DFT results

PW6B95-D3(BJ)//ωB97X-D3(BJ) gives the pre-reaction complex of the gas-phase protolysis Hf(OH)$_{2}$I$_{2}$ + H$_{2}$O → Hf(OH)$_{3}$I + HI (singlet) (remark: not checked against measurements) an enthalpy change from the free reactants at 298 K of -61.9 kJ mol⁻¹. r2SCAN gives an O atom (bonded to 3 Ga at 1.86 to 1.99 Å) in amorphous In-Ga-Zn oxide (In:Ga:Zn = 1:4:1) (defect-free, quenched sample 7) (remark: such values missed their lab check; a learned potential made the glass) a C_Q (e²qQ/h) of ¹⁷O of 5.92 MHz and an EFG tensor asymmetry of 0.31. HSE06 on r2SCAN geometries gives As_Al at the Al core of the 90° Shockley partial dislocation in aluminum arsenide (F$\bar{4}$3m, No. 216) (Burgers vector 1/6⟨112⟩, line along ⟨110⟩, glide plane (111), core structure: glide set, with the double-period reconstruction, one defect per 16.1 Å of line) (remark: the same calculation in r2SCAN missed its lab check in Si) a binding energy to the dislocation in charge state 0 (positive = attractive) of 1.54 eV. rev-vdW-DF2//r2SCAN+rVV10 gives the reaction 1/2 Br2(g) → Br(surface) on initially unpassivated silicon (111), 2×2 adatom model with rest atoms, after adsorbing 5.2 bromine atoms per nm² (1.53 nm² cell) (remark: r2SCAN+rVV10 missed its lab check on metals; a rebuilt layer, which a real surface needn't reach) a ΔE$_{r}$ averaged over coverage from 0 to this value of -2.19 eV and an avg. reaction energy, initial coverage 3.9 nm⁻², final coverage as stated of -2.13 eV.